Simulation summary

We ran RPBE on F at the asymmetric 60° grain boundary (-9 3 4)/(-5 -1 20) in C11b MoSi2 (lowest arrangement found, 3.32 solute atoms per nm²) (remark: not checked against measurements; the solute changed the boundary's structure; a lower structure may exist) and found that its segregation energy from its most stable site in bulk MoSi2 (negative if bound) (mean per solute atom) is -4.42 eV.